Computed values

With r2SCAN+D4, we obtain for Ba<sub>5</sub>Bi<sub>2</sub>OSe in P4/mmm a median optical transition energy of 3.669 eV.